First-principles data

With r2SCAN+rVV10, we obtain for Ag2MgAlTe4 in I-4 a resistivity × MFP, worst axis of 34.3 ×10⁻¹⁶ Ω m².

Calculations on praseodymium iron germanide (PrFeGe3) in I4mm with DFT-r2SCAN yield a Re(ε) at 633 nm of 5.5 and a dielectric loss factor ε″ at 633 nm wavelength of 27.

With r2SCAN+rVV10, we obtain for ordered MoSe0.5S1.5 in P3m1 a stiffness coefficient c11 of 220 GPa, a stiffness coefficient c12 of 56.2 GPa, a stiffness coefficient c13 of 10.8 GPa, a stiffness coefficient c33 of 49.8 GPa, a stiffness coefficient c44 of 15.6 GPa and a stiffness coefficient c14 of 0.0 GPa.

Calculations on C2CsNa2O6 in C2/m with DFT-HSE06 yield a max abs(m) in O atomic spheres of 0.11 Bohr magnetons.